DFT results

compound & space group & theory & theoretical energy gap [eV] \\
\hline
RbSrCl3 & Pnma & r2SCAN+rVV10 & 6.0 \\